Simulation summary

When a neutral Ga vacancy in ZrCuGa (Imm2) (24-atom cell, from the pure elements) is calculated with SevenNet-0 (machine-learned potential), the formation enthalpy is 2.2 eV. We ran GGA-PBEsol on a neutral La vacancy in rhombohedral LaHfP2 (R-3m) (28-atom cell, μi = μi(pure element)) and found that its formation enthalpy is 4.3 eV. When a neutral Si interstitial in hexagonal LaZnSi (P6_3/mmc) (36-atom cell, μi = μi(pure element)) is calculated with PET-OMAD-S (machine-learned potential), the formation enthalpy is 0.4 eV. When a neutral Si interstitial in monoclinic SnSi6 (C2/m) (42-atom cell, Sn-rich growth conditions) is calculated with GGA-PBEsol, the formation enthalpy is 2.7 eV.